DFT results

At the r²SCAN level, the Ti6Ru3ZnAl2(316) surface (I4/mmm) shows a work function of 3.79 eV.

According to r²SCAN, RbLa2InO5 (Pnma) has an atomic volume of 16.9 Å^3/atom.

According to r²SCAN, the (130) surface of Mg12TeS11 (Pmmm) has a surface energy of 0.41 J/m^2.

At the r²SCAN level, Hf2TiO6 (P21/c) shows an atomic volume of 11.1 Å^3/atom.

According to r2SCAN+rVV10, Sc4GeTe3 (Cmmm) has an elongation of the equilibrium crystal shape of 1.05, a flatness of the Wulff construction of 1.01, a percentage area of the main crystallographic form in the equilibrium habit of 67 %, a weighted surface energy γ̄ (Wulff shape) of 0.66 J/m^2, an E_f of a 5 nm nanoparticle of -1.141 eV/atom and a particle sphericity from the Wulff construction of 0.81.

At the r2SCAN+rVV10 level, SmOI (P4/nmm) shows an energy gain upon hole self-trapping of 0.22 eV and a STH level depth of 1.07 eV.

At the r²SCAN level, the (0001) surface of PbAs2O6 (P-31m) (another cut) (remark: may be polar) shows a surface energy of 1.79 J/m^2.

At the r²SCAN level, Sr5Rh6Ga6 (Im-3m) shows a formation energy with respect to competing phases of 212 meV/atom and a DOS at the Fermi level of 0.68 per eV per atom.

According to GGA-PBEsol, Ti25Mo5N29 (P4/m) has a modulus of rigidity of 183 GPa and a Young's modulus of 458 GPa.

At the G₀W₀@r2SCAN (with r2SCAN's spin-orbit coupling added) level, SrZn2As2 (P-3m1) shows a computed G0W0+SOC direct band gap of 1.15 eV and a computed offset of the smallest direct gap above the band gap in G0W0 with SOC of 0.00 eV.

According to GGA-PBEsol, the ordered Ba1.5Sr0.5Ge(100) surface (P2_1/m) has a surface energy of 0.49 J/m^2.

At the r2SCAN+rVV10 level, ScInSe2 (P6_3/mmc) shows a density of 5.30 g/cc and an E_coh per atom of 4.43 eV/atom.

At the BEEF-vdW level, CsHf2PTe2 (P-3m1) (compare: mixture) shows a DFT formation energy E_form (BEEF-vdW) of -0.991 eV/atom, a BEEF-vdW ensemble standard deviation of the formation energy of 0.118 eV/atom, an uncertainty in the energy above the competing-phase mixture of 35 meV/atom and a fraction of the ensemble in which it is lower in energy than the mixture of competing phases of 1 %.

At the r2SCAN+rVV10 level, Zn4In3GaAs4Te4 (Cm) shows a magnetization M of 0.00 μB/atom.

At the r2SCAN+rVV10 level, SrHf(BO3)2 (R-3c) shows an atomic volume of 12.0 Å^3/atom.

At the r²SCAN level, Th2AlC (P63/mmc) shows a density of 8.58 g/cc, a formation energy with respect to competing phases of 187 meV/atom, an E_coh per atom of 6.00 eV/atom and a DOS at the Fermi level of 0.83 per eV per atom.